First-principles data

Q: What does r²SCAN give for monoclinic Y₂NiPt in P2₁/m?
A: The Ni–Ni nearest-neighbor distance is 2.56 Å, the shortest Y–Ni bond length is 2.82 Å and the Pt–Pt nearest-neighbor distance is 2.85 Å.